First-principles data

r²SCAN+D3(BJ) run on Zn2As2O7 [C2/c] finished: mean high-frequency relative permittivity = 3.365, directionally averaged long-wavelength refractive index = 1.834
r²SCAN run on Na3Ba2CaP2Bi [Amm2] (remark: doubtful) finished: mean high-frequency relative permittivity = 8.154, directionally averaged long-wavelength refractive index = 2.856
GGA-PBEsol run on InGaSSe2 [Cc], ε_biax = -1% in the (010) plane (remark: doubtful) finished: mean high-frequency relative permittivity = 7.758, directionally averaged long-wavelength refractive index = 2.785
SG4 run on Sr2AuO2Br [R-3m], at the lattice parameters of Sr2AgO2Br finished: mean high-frequency relative permittivity = 3.960, directionally averaged long-wavelength refractive index = 1.990, birefringence Δn (n_e − n_o) = -0.007